Computed values

* Li2Ti2Sb2O in I4/mmm: r²SCAN+rVV10 elongation of the equilibrium shape 1, flatness of the equilibrium shape 2.26, share of the equilibrium shape on its main form of face 50 %, mean surface energy of the equilibrium shape 0.74 J/m², formation energy of a 5 nm particle -1.187 eV per atom, sphericity of the equilibrium shape 0.82
* YGeSi(010) surface in Cmcm: r2SCAN surface energy 1.14 J/m2
* Mn5B6 in Cmmm: r2SCAN calculated band gap 0.00 eV
* K2SiTe5 in I4/mcm: r2SCAN shear modulus 10 GPa, Young's modulus 26 GPa
* monoclinic vanadium sesquioxide: r²SCAN+U+rVV10 calculated least direct gap 0.84 eV; vs experiment: optical gap 0.66 eV (monoclinic, low-temperature insulating phase)
* TiTa3O6 in R-3: r²SCAN+rVV10 (remark: no self-trapped carrier was found) electron self-trapping energy 0.00 eV
* ZnInAlTe4 in I-4: the study of doping limits (r²SCAN, against HSE06's band edges) n-type doping limit below the conduction-band bottom 0.36 eV, p-type doping limit above the valence-band top 0.60 eV, higher doping limit 0.60 eV
* ordered Ta0.5Nb0.5O2 in I41/a: HSE06 calculated least direct gap 1.68 eV, calculated band gap with spin-orbit coupling 1.49 eV
* HfV2O6(001) surface in C2/m: the study of adsorption in HSE06 (starting from r²SCAN's structures) adsorption energy of OH by HSE06 0.10 eV
* RuSeS in P213: r2SCAN shear modulus 115 GPa, Young's modulus 281 GPa
* La7YNb24O72 in Cm: HSE06 calculated band gap with spin-orbit coupling 3.30 eV
* CuSi2P3(010) surface in Cc: r²SCAN+rVV10 ionization energy 4.98 eV